Simulation summary

According to r2SCAN+rVV10, the reaction Si-N + H2S → Si-SH + H-N of one molecule with one Si-N bond in amorphous Si3N4 (at one 1.81 Å bond picked as typical, with the attacked Si bonded to 4 N, and the leaving N to 3 Si at angles of 114° and 125° to the bond, at the transition state) (remark: a learned potential made the glass; other bonds change too; the highest of 2 saddles; a higher saddle may lie on the way) has a Bader charge on the attacked Si atom of 2.95 e, a net atomic charge of the leaving N from Bader analysis of -1.88 e, a partial charge (Bader) on the molecule's S of -0.75 e and a Bader charge of the transferred hydrogen of 0.32 e.
At the r2SCAN+rVV10 level, the reaction Si-O + CH3OH → Si-OCH3 + H-O of one molecule with one Si-O bond in SiO₂ with an amorphous structure (at one 1.62 Å bond picked for a low product, with the attacked Si bonded to 4 O, and the leaving O to 2 Si at an angle of 143° to the bond, before the molecule comes) (remark: a learned potential made the glass) shows a Bader charge on the attacked Si atom of 3.26 e and a net atomic charge of the leaving O from Bader analysis of -1.62 e.